Compound & Space group & System & Method & Result & measured \\
\hline
Be$_{2}$Ta & Fd$\bar{3}$m & Cu incorporated on the Ta sublattice, 1/8 substitution & PBEsol & energy of substitution 0.47 eV & - \\
Ta2Si & I4/mcm & - & SevenNet-0 (machine-learned potential) & formation energy from the elements -0.59 eV/atom & formation enthalpy -0.438 eV/atom (298 K) \\